Simulation summary

Formula	Symmetry	Theory	Average volume per atom [A^3/atom]
Cs3O8Rb	I-42m	r²SCAN+rVV10	23